## Cs3Ag2PdBr9 (P-3m1)
r²SCAN+rVV10 results
colour CIELAB (L*): 54
colour CIELAB (a*): 16
colour CIELAB (b*): 34
colour CIELAB (C*): 38

## BiPtAs (P2$_1$3)
r2SCAN meta-GGA results
volume: 22 Å³/atom